Simulation summary

Q: What does r²SCAN give for CsBe₂I₅ (space group #157)?
A: The V/N is 38.4 Å³ per atom.